Computed values

orthorhombic Ba4PbBr10 [Immm, No. 71] by r2SCAN+rVV10 => volume per atom 36.5 A^3/atom
orthorhombic NaMg2(SeO3)2(OH) [Pnma, No. 62] by DFT-r2SCAN => volume per atom 12.7 A^3/atom
orthorhombic ScZr14Ti [Amm2, No. 38] by DFT-r2SCAN => volume per atom 23.1 A^3/atom
monoclinic La3RuGe [Pm, No. 6] by DFT-r2SCAN => volume per atom 28.4 A^3/atom